First-principles data

crystal	functional	remark	result
YSn3 on GaN(0001)	r2SCAN with HSE06 band edges	this method failed its lab check	electron barrier 1.24 eV; hole barrier 1.91 eV
F-43m InAs(110) on P-4m2 AlInAs2(112) [zincblende (110)], fit 2	r2SCAN+rVV10 with HSE06 band edges	not checked against measurements	valence offset (film less substrate) 0.22 eV; conduction offset (film less substrate) -0.89 eV
a-ZrO2 with a crystalline Ta3MoN4 overlayer, with 4.5 interfacial O atoms per nm²	r²SCAN	a learned potential made the glass	work function of the parted electrode 6.229 eV
Sb(0001) [R-3m]/GeO2(100) [P42/mnm] junction	r2SCAN+rVV10	this method failed a lab check: work of separation	work of separation 0.31 J/m²
NaSbO3/SrTiO3 heterojunction, strained to SrTiO3 (001)	a dielectric-dependent hybrid + SOC	this method failed a lab check: barrier for electrons	electron barrier from the first layer into the second 1.215 eV
Nb(111) [Im-3m]/BaMoO4(001) [I41/a] junction	r2SCAN+rVV10	-	shortest distance across 1.93 Å; interface dipole 0.80 eV
Mg(0001) deposited on CaF2(111)	r2SCAN+rVV10	-	spacing 2.34 Å
Ag(111) on Sc2Si2O7(110) (thortveitite structure)	r2SCAN+rVV10	-	spacing 2.37 Å
TlW on amorphous ZrO2	r2SCAN with HSE06 band edges	a learned potential made the glass; doubtful	hole barrier 3.83 eV
a-HfO2 with a crystalline Nb3TaN4 overlayer	r²SCAN	a learned potential made the glass	work function of the parted electrode 2.920 eV; unrelaxed work of separation 2.344 J/m²
Si1−xGex (x = 0.15625)/Si1−xSnx (x = 0.03125) heterojunction, strained to Si0.75Ge0.25 (001)	HSE06 + SOC	-	electron barrier from the first layer into the second -0.057 eV; hole barrier from the first layer into the second 0.030 eV; calculated first layer's gap 1.009 eV; calculated second layer's gap 0.982 eV
MgO(100) [Fm-3m]/BaB2O4(11-20) [R3c] interface	r2SCAN+rVV10 with HSE06 band edges	-	valence offset (film less substrate) 1.07 eV; conduction offset (film less substrate) 1.03 eV